compound; symmetry; system; functional; remark; mean transverse strain ε_trans [%]
ferroelectric LiNbO3; R3c; +2.4% uniaxial strain along [0001]; DFT (PBE); -; -0.563
W6PdZn intermetallic; P4/mmm; -2.4% uniaxial strain parallel to [110]; DFT (PBE); -; 0.996
CN8Si5; I-4; -1% uniaxial strain parallel to [001]; DFT (PBEsol); -; 0.319
W3Mo4; R3m; +0.75% uniaxial strain along [0001]; DFT (PBEsol); -; -0.235
GeSb2Se2Te2; R3m; +2% uniaxial strain parallel to [11-20]; rev-vdW-DF2; -; -0.679
Sc3AlN4 (scandium aluminum nitride); P4/mmm; +1.2% uniaxial strain parallel to [110]; DFT (PBEsol); -; -0.251
SrMg2Bi2 intermetallic; P-3m1; -1.2% uniaxial strain parallel to [11-20]; DFT (PBEsol); -; 0.321
wurtzite BeTe; P63mc; -0.75% uniaxial strain along [11-20]; DFT (PBEsol); -; 0.148
ZrSe2 (zirconium(IV) selenide); P-3m1; -3% uniaxial strain parallel to [11-20]; PBE+D3(BJ); -; 0.487
TaCr3Si4; R3; +3% uniaxial strain along [0001]; DFT (PBEsol); -; -0.798
BaSrTi2O6 (BST 50/50); P4/mmm; -1.5% uniaxial strain parallel to [001]; DFT (PBE); -; 0.388
L11 CuNi; R-3m; -2.4% uniaxial strain parallel to [1-100]; DFT-LDA; doubtful; 0.839
Ga3AlO6; R3; +3.6% uniaxial strain along [11-20]; DFT (PBEsol); -; -0.964
GeSb2SeTe3; R3m; +1.2% uniaxial strain parallel to [0001]; DFT (PBEsol); -; -0.339
TaMo3As4 (tantalum molybdenum arsenide); P-6m2; +1% uniaxial strain parallel to [0001]; DFT (PBE); -; -0.388
10H-zinc monosulfide; -; -3% uniaxial strain parallel to [1-100]; DFT (PBEsol); -; 0.944